| formula | space group | case | theory | remark | result | lab value |
|---|---|---|---|---|---|---|
| 3R graphite (C) | - | two-dimensional crystal, 5 layers | hybrid DFT (HSE06) | doubtful | work function 4.34 eV | C (graphene): work function = 4.5 eV (monolayer, pristine, undoped) |
| TaNbSSe3 | P3m1 | Cl_Se defect (site 2 of 6), 1 in 18 | vdW-DF-C09 | doubtful | density of states within about 0.4 eV of the Fermi level 0.658 states/eV per atom | - |
| In6Ga4Al2As9N3 | P3m1 | - | DFT (LDA) | doubtful: it includes the strain energy of another functional's geometry | energy of mixing from In3Ga2AlAs6 and In3Ga2AlN6 in the P3m1 structure 217.1 meV/atom | - |
| Li5TlIn | R3m | (11-20)-oriented surface, 9.1 Å film | DFT (LDA) | - | surface energy 0.74 J/m² | - |